Computed values

formula; system; functional; theoretical bandgap energy [eV]
arsenic(III) telluride (As2Te3); two-dimensional (2D) nanosheet; HSE06@PBE; 1.28